Calculated properties

We ran PBEsol on U₂Rh₂Sn (No. 127) ((001) plane strained biaxially by +4.5%, remaining dimensions unchanged) and found that its mean nearest-neighbor separation is 2.858 Å, its d_min(U–first shell) is 2.806 Å and its maximum distance from U to its first-shell neighbors is 2.961 Å. When YAlTa2O8 (P2) is calculated with PBEsol, the strong-absorption onset (α = 10 μm⁻¹) is 4.342 eV, the reflectance at 589 nm is 15.89 %, the refractive index at 589 nm is 2.326, the imaginary part of the refractive index at 589 nm is 0.000, the refractive index at 193 nm is 1.940 and the imaginary part of the refractive index at 193 nm is 1.156. We ran PBEsol on Zr₄SnC₂Se (No. 187) (remark: without LO-TO splitting) and found that its highest-frequency Γ mode without LO–TO splitting is 567 1/cm. We ran rMS-RPBEl on PtAuSb₂ (No. 164) (using the PtAuBi₂ cell parameters) and found that its mean density of states in a window of roughly ±0.2 eV centred on E_F is 0.481 states/eV per atom and its average Fermi velocity is 6.127 10⁵ m/s. When Ge₃STe₂ (No. 8) is calculated with HSE06, the calculated E_g^dir is 1.040 eV. We ran LAK on KH2PO3S (Cm) (+1% biaxial strain in the (001) plane) and found that its calculated E_g^dir is 5.307 eV. We ran PBEsol on CuS2O7 (P-1) (at 3 GPa) and found that its volume is 12.7 Å^3/atom. We ran v2-sregTM on Ca₂PbO₃ (No. 164) and found that its m_h* (harmonic average over directions) is 0.696 m0.